| Formula | Case | Functional | Remark | Minimum bond distance r_min(Ga–O) [Å] | d_max(Ga–O) [Å] | Ga–N bond length to the adsorbate [Å] |
|---|---|---|---|---|---|---|
| OH-terminated amorphous InGaZnO4 (6.9 OH nm⁻²) | surface Ga atom (bonded to 3 O, and to N of the adsorbate; 1.1 Å below the adsorbate-free surface's top heavy atom) beside the adsorbed product of the step O-H* + O-Hf(NMe2)3* → (O)2Hf(NMe2)2* + HNMe2 (earlier: Hf(NMe2)4 binds at O-H and loses NMe2 as HNMe2), areal coverage of 0.86 per square nanometer | r²SCAN+rVV10 | one small patch, and a learned potential made the glass; the surface is metastable, as it has a lower form; the product may have lower forms | 1.85 | 1.91 | 1.91 |